Ta2O5 (Pmmn), In substituting for Ta, 12.5% In by MGGAC (remark: doubtful) => net spin magnetisation per cell 1.92 μ_B
Fe1 H6 Th1 (R3̄m), neutral Fe on the Th site, 32-atom cell by mBEEF => net spin magnetisation per cell 3.999 μ_B, highest spin magnetic moment among all atomic sites 3.377 μ_B
ScIn2AlO6 (C2/m), As substituting for O (3-fold site), 1 in 24 by LDA => net spin magnetisation per cell 1 μ_B, highest spin magnetic moment among all atomic sites 0.556 μ_B
Ag1 Cd1 La1 P2 (P3m1), Ni-on-Ag substitution, 1 in 9 by GGA-PBEsol (remark: doubtful: the k-mesh, or the interpolation on it, may be too coarse) => net spin magnetisation per cell 0.500 μ_B, highest spin magnetic moment among all atomic sites 0.230 μ_B
Cu1 Lu1 O3 (Pnma), F-on-O substitution (next to 2 Cu), 1 in 24 by GGA-PBEsol (remark: doubtful) => net spin magnetisation per cell 0.106 μ_B, highest spin magnetic moment among all atomic sites 0.012 μ_B
delafossite AgInO2 (R-3m), Hg substituting for In, 1 in 7 by N12 (remark: doubtful) => net spin magnetisation per cell 1 μ_B
K4GaBr5 (I4), neutral Br vacancy (5-fold site), 30-atom cell by r²SCAN => net spin magnetisation per cell 1 μ_B, highest spin magnetic moment among all atomic sites 0.342 μ_B
Ge1 O4 Ti1 (Pmc2₁), neutral Ti-site vacancy, 24-atom cell by GGA-PBEsol => net spin magnetisation per cell 0.000 μ_B, highest spin magnetic moment among all atomic sites 0.580 μ_B
GaAl3Sb4 (Pmm2), neutral Al vacancy (site 1 of 2), 32-atom cell by TASK (remark: doubtful: the moment doesn't fit the electron count, so bands are partly filled on this k-mesh) => net spin magnetisation per cell 1.889 μ_B, highest spin magnetic moment among all atomic sites 0.203 μ_B
Bi2 Cs2 Hg1 Rb2 (R3̄m), Sn-on-Bi substitution, 1 in 8 by mTASK => net spin magnetisation per cell 1 μ_B, highest spin magnetic moment among all atomic sites 0.292 μ_B
KNbO3 (Amm2), Sn substituting for Nb, 1 in 8 by HSE (remark: doubtful) => net spin magnetisation per cell 0.991 μ_B
La4 Li1 O12 Ti3 (P1̄), neutral La on the Ti site (site 2 of 3), 40-atom cell by GGA-PBEsol (remark: doubtful) => net spin magnetisation per cell 0.000 μ_B
Ga3Al5N8 (Pm), Mg substituting for Al (site 3 of 4), 1 in 10 by MS2 => net spin magnetisation per cell 0.945 μ_B, highest spin magnetic moment among all atomic sites 0.272 μ_B
shortite Na₂Ca₂C₃O₉, Cl-on-O substitution (site 3 of 4), 11.1% Cl by r²SCAN => net spin magnetisation per cell 1 μ_B, highest spin magnetic moment among all atomic sites 0.225 μ_B
Mg3 Mn1 O4 (Cmmm), neutral Mg-site vacancy (site 2 of 2), 32-atom cell by GGA-PBEsol => net spin magnetisation per cell 0.000 μ_B, highest spin magnetic moment among all atomic sites 4.069 μ_B
Cu2 I4 Zn1 (P4̄2m), Ga-on-Zn substitution, 1 in 4 by r2SCAN+D3(BJ) => net spin magnetisation per cell 1 μ_B, highest spin magnetic moment among all atomic sites 0.252 μ_B
Ga2 In2 S3 Te1 (Pm), Pb-on-In substitution (6-fold site), 1 in 8 by GGA-PBEsol (remark: doubtful: it relaxed to a cell whose proportions differ from the given one's by over 8%) => net spin magnetisation per cell 0.445 μ_B, highest spin magnetic moment among all atomic sites 0.059 μ_B
Sr3ScCrO6 (R-3c), Cl substituting for O, 1 in 24 by r2SCAN+rVV10 (remark: not the ground state) => net spin magnetisation per cell 11 μ_B, highest spin magnetic moment among all atomic sites 2.477 μ_B
Cd1 Cu2 S4 Si1 (Pmn2₁), Co-on-Si substitution, 1 in 4 by r²SCAN => net spin magnetisation per cell 3 μ_B, highest spin magnetic moment among all atomic sites 2.273 μ_B
CrMoF6 (R-3), neutral Mo vacancy, 32-atom cell by r²SCAN => net spin magnetisation per cell 18 μ_B, highest spin magnetic moment among all atomic sites 2.610 μ_B
Ba1 Cl1 H1 O1 (Pnma), neutral Cl-site vacancy, 32-atom cell by MS-PBEl => net spin magnetisation per cell 0.999 μ_B, highest spin magnetic moment among all atomic sites 0.024 μ_B
NaYIn2I6 (R3), neutral I vacancy (site 1 of 2), 30-atom cell by GGA-PBEsol => net spin magnetisation per cell 1 μ_B, highest spin magnetic moment among all atomic sites 0.153 μ_B
orthorhombic LaTaO₄, In-on-Ta substitution, 1 in 4 by GGA-PBEsol => net spin magnetisation per cell 2 μ_B, highest spin magnetic moment among all atomic sites 0.577 μ_B
Cd2 Mg2 S3 Te1 (R3m), Bi-on-Te substitution, 1 in 4 by HSE (remark: doubtful) => net spin magnetisation per cell 0.000 μ_B, highest spin magnetic moment among all atomic sites 0.000 μ_B
chalcostibite CuSbS₂, W-on-Cu substitution, 1 in 8 by OFR2 => net spin magnetisation per cell 1 μ_B, highest spin magnetic moment among all atomic sites 0.479 μ_B
Al1 Co1 Mn2 (F4̄3m), Mg-on-Al substitution, 1 in 8 by BEEF-vdW (remark: doubtful: the moment doesn't fit the electron count, so bands are partly filled on this k-mesh) => net spin magnetisation per cell 59.15 μ_B, highest spin magnetic moment among all atomic sites 3.292 μ_B
Al1 Ni1 O4 Sc1 (Imma), neutral Sc on the Ni site, 28-atom cell by N12 (remark: not the ground state) => net spin magnetisation per cell 4.996 μ_B, highest spin magnetic moment among all atomic sites 1.411 μ_B
Rb3 S2 Se2 Ta1 (Fmm2), neutral Rb-site vacancy (next to 4 S and 2 Se), 32-atom cell by DD-r2SCANH => net spin magnetisation per cell 1 μ_B, highest spin magnetic moment among all atomic sites 0.156 μ_B
F6 H1 Sn1 Tl1 (P1), Nb-on-Sn substitution, 1 in 4 by WC => net spin magnetisation per cell 0.995 μ_B, highest spin magnetic moment among all atomic sites 0.796 μ_B
O6 Ta2 V1 (P4₂/mnm), Si-on-O substitution (site 1 of 2), 1 in 24 by r²SCAN (remark: not the ground state) => net spin magnetisation per cell 10 μ_B, highest spin magnetic moment among all atomic sites 2.239 μ_B
MgCu2O4 (Imma), neutral Li interstitial, 28-atom cell by HISS => net spin magnetisation per cell 5 μ_B, highest spin magnetic moment among all atomic sites 1.064 μ_B
Al2 Ga1 N4 Y1 (Pm), Zn-on-Ga substitution, 1 in 4 by GGA-PBEsol => net spin magnetisation per cell 1 μ_B, highest spin magnetic moment among all atomic sites 0.175 μ_B